Simulation summary

Ti2SiSb3 (space group P-4m2, tetragonal), substitutional bismuth on the antimony site (9-fold site), 1 in every 12 substituted by hybrid DFT (HSE06) => density of electronic states g(E) within roughly 0.4 eV on either side of the Fermi level 0.319 states/eV per atom
Be2Zn3Se5 (space group R3m, rhombohedral) by optB88-vdW => computed largest spacing between adjacent energy levels near the Fermi level 1.779 eV, computed ε(lowest unoccupied) − ε(highest occupied) 1.779 eV
Hf3ZrC3N (space group Cm), neutral C vacancy (site 3 of 6), 48-atom cell by r2SCAN+SOC => density of electronic states g(E) within roughly 0.4 eV on either side of the Fermi level 0.177 states/eV per atom
Cs2AgAuCl6 (space group I4/mmm), (100) surface, 10.8 Å film by HISS+SOC => computed minimum direct band gap 2.732 eV